Computed values

a-InGaZnO4 at a low density of 5.24 g/cm³, O atom (bonded to 3 In; to 4 In without the defect; 3.17 Å from the defect) at interstitial H (charge -1; as a hydroxyl; nearest metals Ga at 2.5 Å, Zn at 2.5 Å, In at 2.7 Å, Zn at 3.0 Å and In at 3.1 Å) / r²SCAN (remark: such values missed their lab check; a learned potential made the glass; it may ionize in a larger cell; metals trap two of the electrons, and in HSE06 such forms are almost never as stable as charge +1; includes a lasting rearrangement of the glass) / ¹⁷O quadrupolar coupling constant C_Q 5.29 MHz / quadrupolar asymmetry parameter η_Q 0.59